tetragonal Bi2OS2 (No. 129) by r2SCAN+rVV10 => density-of-states mass of the electrons 1.47 mₑ, electron mass in the lightest direction 0.17 mₑ, electron mass in the heaviest direction 22.91 mₑ, electrons' distance to the next band at their edge 0.12 eV, density-of-states mass of the holes 1.18 mₑ, hole mass in the lightest direction 0.14 mₑ
rhombohedral Zn3AlPS3 (No. 160) by r2SCAN => net magnetic moment 0.00 μB/atom
orthorhombic Cu2GeSe3 by r2SCAN+rVV10 => density 5.68 g/cm³, energy above competing phases 13 meV/atom, cohesive energy 3.69 eV/atom, states at Fermi level 0.11 per eV per atom; vs experiment: density 5.57 g/cm³
tetragonal ScNbIr2Bi2 (No. 122) by r2SCAN+rVV10 => mean electron effective mass 0.51 m_e